When the reaction H2O(g) → OH* + H* (dissociative adsorption; OH goes to the Ga atom and H to the P atom) at two bonded surface atoms (bare Ga and bare P) on clean (110) GaP (1.25 nm² cell) is calculated with r2SCAN+rVV10, the ZPE correction to the activation energy relative to the adsorbed state is -0.16 eV, the ΔZPE‡ relative to the separated reactants is -0.06 eV, the change in zero-point energy upon adsorption, before any reaction is 0.10 eV and the zero-point correction to the reaction energy from the separated reactants to the product is 0.00 eV.

When the reaction H2O → OH* + H* (dissociative adsorption) on Re(0001) surface, no adsorbates or surface termination groups (1.05 nm² cell) is calculated with r2SCAN+rVV10, the ZPE correction to the activation barrier, relative to the adsorbed state is -0.19 eV, the zero-point correction to ETS, with the separated reactants as the zero of energy is -0.11 eV, the ZPE(adsorbed state before reaction) − ZPE(separated reactants) is 0.08 eV and the zero-point energy correction to the reaction energy from the separated reactants to the product is -0.02 eV.

When the reaction O-H* + O-InCl2* → (O)2InCl* + HCl (later ligand exchange; following O-H* + InCl3 → O-InCl2* + HCl; the grafted In is bonded to one O and one OH of the surface) on amorphous SiO2 with 4.1 × 10¹⁴ OH groups/cm² (1.45 nm² cell) is calculated with r2SCAN+rVV10 (remark: one patch of a glass that a learned potential made; the saddle may be that of another motion), the zero-point correction to the activation barrier is -0.11 eV.

When the reaction Si-H* + P(NMe2)3 → Si-P(NMe2)2* + HNMe2 (ligand exchange on a hydrogen-ended surface) on (2×1) dimer reconstruction of silicon (100) bearing one chemisorbed hydrogen atom on each dimer atom (1.18 nm² cell) is calculated with r2SCAN+rVV10, the ZPE correction to the activation energy relative to the adsorbed state is 0.09 eV, the ΔZPE‡ relative to the separated reactants is 0.08 eV, the change in zero-point energy upon adsorption, before any reaction is -0.01 eV and the ZPE contribution to ΔE_rxn (separated products relative to separated reactants) is 0.05 eV.